First-principles data

Calculations on MgSiPAs [Cc] with r2SCAN meta-GGA yield a ΔH$_{f}$ of -0.47 eV atom⁻¹.